Simulation summary

GGA-PBEsol gives S grain-boundary diffusion in bcc Mo, Σ9 (114)/[1-10] symmetric tilt boundary (remark: the same calculation in r2SCAN missed its lab check) a segregation energy relative to the most stable site in bulk Mo (negative = favourable) of -2.54 eV.